According to r2SCAN meta-GGA, B substituting for Si at the (111) twin boundary in MnP-type NiSi (substituting on the most compressed Si site, one solute atom per 1.14 nm²) (remark: not checked against measurements) has an E$_{seg}$ relative to a substitutional site in bulk NiSi (negative if bound) of -0.14 eV.